Calculated properties

Task: estimate the PBE+U result for CuCdFeF₆ (P3̄1c).
Answer: volume 13.7 Å³/atom

Task: estimate the bond-order (force field) result for Cd₂ZnTe₃ (Cmc2₁) (biaxially strained by +2% in the (010) plane).
Answer: volume 32.4 Å³/atom